Simulation summary

Calculations on Na2BeSiO4 (I-4) with r2SCAN meta-GGA yield a magnetic moment per atom of 0.00 μ_B/atom.